SrAl$_{2}$Te$_{4}$ [P4/nbm], temp. 600 K by r2SCAN+rVV10 → median velocity of phonons carrying heat along the best-conducting direction 1.5 km s⁻¹, median τ$_{ph}$ (heat carriers, highest-κ direction) 5.9 ps
P$_{2}$TeSe$_{6}$ [R3], temp. 300 K by r2SCAN+rVV10 → median velocity of phonons carrying heat along the best-conducting direction 1.2 km s⁻¹, median τ$_{ph}$ (heat carriers, highest-κ direction) 9.0 ps
WMo$_{3}$Se$_{4}$S$_{4}$ [P3m1], temp. 600 K by r2SCAN+rVV10 → median velocity of phonons carrying heat along the best-conducting direction 2.8 km s⁻¹, median τ$_{ph}$ (heat carriers, highest-κ direction) 16 ps
VPt [P4/mmm], at 300 K by r2SCAN → median velocity of phonons carrying heat along the best-conducting direction 2.2 km s⁻¹, median τ$_{ph}$ (heat carriers, highest-κ direction) 11 ps
BaCuO$_{2}$ [Cmcm], temp. 300 K by r2SCAN → median velocity of phonons carrying heat along the best-conducting direction 3.0 km s⁻¹, median τ$_{ph}$ (heat carriers, highest-κ direction) 1.5 ps
CoO$_{2}$ [C2/m], temp. 600 K by r2SCAN+U+rVV10 → median speed of heat-carrying phonons along the lowest-κ direction 1.5 km s⁻¹, median lifetime of phonons carrying heat along the worst-conducting direction 13 ps
RbLiZn$_{2}$O$_{3}$ [P4$_{2}$/mnm], temp. 300 K by r2SCAN → median speed of heat-carrying phonons along the lowest-κ direction 1.8 km s⁻¹, median lifetime of phonons carrying heat along the worst-conducting direction 21 ps
HoSeF [Pnma], temp. 300 K by r2SCAN → median velocity of phonons carrying heat along the best-conducting direction 1.7 km s⁻¹, median τ$_{ph}$ (heat carriers, highest-κ direction) 9.9 ps
AlGeS [R-3m], at 600 K by r2SCAN+rVV10 → median speed of heat-carrying phonons along the lowest-κ direction 1.7 km s⁻¹, median lifetime of phonons carrying heat along the worst-conducting direction 71 ps
AsTe [P$\bar{1}$], temp. 300 K by r2SCAN+rVV10 → median velocity of phonons carrying heat along the best-conducting direction 1.2 km s⁻¹, median τ$_{ph}$ (heat carriers, highest-κ direction) 7.1 ps
CsDyCdSe3 [Cmcm], at 600 K by r2SCAN+rVV10 → median velocity of phonons carrying heat along the best-conducting direction 1.2 km s⁻¹, median τ$_{ph}$ (heat carriers, highest-κ direction) 4.1 ps
BaCr(PO$_{4}$)$_{2}$ [C2/m], temp. 300 K by r2SCAN+U → median velocity of phonons carrying heat along the best-conducting direction 2.4 km s⁻¹, median τ$_{ph}$ (heat carriers, highest-κ direction) 1.3 ps
Ga$_{2}$(HPO$_{3}$)$_{3}$ [P6$_{3}$/m], temp. 600 K by r2SCAN → median velocity of phonons carrying heat along the best-conducting direction 2.6 km s⁻¹, median τ$_{ph}$ (heat carriers, highest-κ direction) 1.8 ps
BiTeSe [C2/m], temp. 300 K by r2SCAN+rVV10 → median speed of heat-carrying phonons along the lowest-κ direction 1.0 km s⁻¹, median lifetime of phonons carrying heat along the worst-conducting direction 19 ps
RbKTl2O2 [Cm], at 300 K by r2SCAN → median speed of heat-carrying phonons along the lowest-κ direction 1.0 km s⁻¹, median lifetime of phonons carrying heat along the worst-conducting direction 30 ps
CuAuS [Cmcm], at 300 K by r2SCAN → median velocity of phonons carrying heat along the best-conducting direction 2.3 km s⁻¹, median τ$_{ph}$ (heat carriers, highest-κ direction) 8.0 ps
Na2Cu2TeO6 [C2/m], at 300 K by r2SCAN → median speed of heat-carrying phonons along the lowest-κ direction 1.8 km s⁻¹, median lifetime of phonons carrying heat along the worst-conducting direction 12 ps
MnInGaS$_{4}$ [R3m], temp. 300 K by r2SCAN+rVV10 → median velocity of phonons carrying heat along the best-conducting direction 1.7 km s⁻¹, median τ$_{ph}$ (heat carriers, highest-κ direction) 13 ps
SrRhRuO$_{6}$ [P312], temp. 300 K by r2SCAN → median velocity of phonons carrying heat along the best-conducting direction 2.1 km s⁻¹, median τ$_{ph}$ (heat carriers, highest-κ direction) 6.4 ps
Nb$_{4}$SiTe$_{4}$ [Pbam], temp. 600 K by r2SCAN+rVV10 → median velocity of phonons carrying heat along the best-conducting direction 2.2 km s⁻¹, median τ$_{ph}$ (heat carriers, highest-κ direction) 14 ps
Cs2ZrO3 [Cmcm], at 300 K by r2SCAN → median velocity of phonons carrying heat along the best-conducting direction 3.4 km s⁻¹, median τ$_{ph}$ (heat carriers, highest-κ direction) 0.91 ps
Cs$_{2}$AgNbS$_{4}$ [Fddd], temp. 300 K by r2SCAN+rVV10 → median velocity of phonons carrying heat along the best-conducting direction 1.3 km s⁻¹, median τ$_{ph}$ (heat carriers, highest-κ direction) 2.7 ps
DyBi$_{2}$O$_{4}$I [P4/mmm], temp. 600 K by r2SCAN → median speed of heat-carrying phonons along the lowest-κ direction 1.5 km s⁻¹, median lifetime of phonons carrying heat along the worst-conducting direction 19 ps
Al$_{5}$P$_{3}$S$_{3}$ [Pmm2], temp. 300 K by r2SCAN → median speed of heat-carrying phonons along the lowest-κ direction 2.1 km s⁻¹, median lifetime of phonons carrying heat along the worst-conducting direction 55 ps